Computed values

Formula & Space group & System & Functional & Density of states within about 0.4 eV of the Fermi level [states/eV per atom] \\
\hline
Y$_4$Ru$_2$Zn$_2$BC & P4/mmm & superlattice with 1/1 periodicity & PBEsol & 0.483 \\
HfMoTa$_2$O$_8$ & P2/m & superlattice with 2/2 periodicity & LDA & 0.232 \\